Calculated properties

crystal & space group & functional & result & measured \\
\hline
orthorhombic PdB & Cmcm & DFT (PBEsol) & volume 10.1 Å³ per atom & - \\
Cd7Se3Te4 & R3m & PBEsol+D3 & theoretical band gap 0.24 eV & - \\
hexagonal WC & - & HISS & theoretical band gap 0.00 eV & band gap 0 eV (a metal, no gap) \\
rhombohedral Ge7STe6 & R-3m & PET-OMAD-S (machine-learned potential) & shear modulus (Hill average) 30.68 GPa; Young's modulus (Hill average) 77.31 GPa; elastic constant C11 92.14 GPa; elastic constant C12 26.99 GPa; elastic constant C13 42.38 GPa; elastic constant C33 75.47 GPa & - \\